Calculated properties

Compound, Symmetry, Method, Result
MgWO4·H2O, P2_1/c, r2SCAN, depth of the self-trapped electron's level 2.64 eV; electron self-trapping energy 1.22 eV; depth of the level of an electron self-trapped on W 2.64 eV
LaY2O3(OH)Se, R-3m, r2SCAN+rVV10, energy of formation -3.17 eV/atom
Sr2CaWO6, P21/c, HSE06, net moment 0.00 μB/atom
sulvanite-type Cu3TaSe4, P-43m, r2SCAN, volume 22.7 Å³/atom
anti-CdCl2-type Cs2O, -, r2SCAN+rVV10, net moment 0.00 μB/atom
LaAlN2, P3121, r2SCAN, energy of formation -1.59 eV/atom
Sr3Ag2As3, Immm, r2SCAN, density 5.39 g/cm³; energy above competing phases 54 meV/atom; cohesive energy 3.43 eV/atom
CaAs2O6, P-31m, r2SCAN, shear modulus 73 GPa; Young's modulus 185 GPa